crystal & system & functional & remark & initial-state Ga 1s binding-energy shift (relative to its element's mean in the defect-free film) [eV] & initial-state Ga 1s binding-energy shift (relative to the same atom without the defect) [eV] \\
\hline
amorphous InGaZnO4 & Ga atom (bonded to 4 O; 3.12 Å from the defect) at an O vacancy holding two H (charge 0; as two H on metals; the missing O was bonded to 3 In and 1 Zn; nearest metals Zn at 1.9 Å, In at 2.2 Å, In at 2.2 Å, In at 2.3 Å and Zn at 3.0 Å) & r2SCAN & not checked against measurements; a learned potential made the glass; with the core hole its sign may differ & -0.09 & 0.02 \\
amorphous Ga₂O₃ & Ga atom (neighbours O at 1.76, 1.85 and 1.90 Å; H at 1.56 Å; nearest metal Ga at 3.09 Å; 1.56 Å from the defect) at an O vacancy holding one H (charge +1; as H on metal; the missing O was bonded to 4 Ga; nearest metals Ga at 1.8 Å, Ga at 2.1 Å, Ga at 2.2 Å, Ga at 2.3 Å and Ga at 3.4 Å) & r2SCAN & not checked against measurements; a learned potential made the glass; without the cell's charged background, about 0.2 eV higher per unit of positive charge; with the core hole its sign may differ & 0.14 & 0.22 \\
amorphous In-Ga-Zn-O (In:Ga:Zn = 2:1:1) & Ga atom (with a share of the trapped electrons; neighbours O at 1.88, 1.92 and 1.99 Å; nearest metal Zn at 2.55 Å; 1.58 Å from the defect) at an O vacancy holding one H (charge -1; as H on metal; the missing O was bonded to 1 Ga and 2 Zn; nearest metals Zn at 1.6 Å, Ga at 1.6 Å, Zn at 2.2 Å, Zn at 2.6 Å and In at 3.3 Å) & r2SCAN & not checked against measurements; a learned potential made the glass; the structure isn't a minimum in HSE06; it may ionize in a larger cell; metals trap two of the electrons, and in HSE06 such forms are almost never as stable as charge +1; without the cell's charged background, about 0.2 eV higher per unit of positive charge; with the core hole its sign may differ & -0.09 & -0.04 \\
amorphous InGaO_x (In/Ga = 1/2) & Ga atom (bonded to 5 O; 3.48 Å from the defect) at an O vacancy holding one H (charge +1; as H on metal; the missing O was bonded to 1 In and 2 Ga; nearest metals Ga at 1.9 Å, Ga at 2.0 Å, In at 2.3 Å, In at 3.3 Å and Ga at 3.5 Å) & r2SCAN & not checked against measurements; a learned potential made the glass; without the cell's charged background, about 0.2 eV higher per unit of positive charge; with the core hole its sign may differ & 0.22 & 0.03 \\
amorphous InGaO_x (In/Ga = 3/1) & Ga atom (bonded to 5 O; to 4 O without the defect; 3.44 Å from the defect) at an O vacancy (charge +2; the missing O was bonded to 2 In and 2 Ga; nearest metals In at 2.2 Å, Ga at 2.4 Å, In at 2.5 Å, Ga at 2.6 Å and Ga at 3.4 Å) & r2SCAN & not checked against measurements; a learned potential made the glass; includes a lasting rearrangement of the glass; without the cell's charged background, about 0.2 eV higher per unit of positive charge; with the core hole its sign may differ & -0.10 & -0.10 \\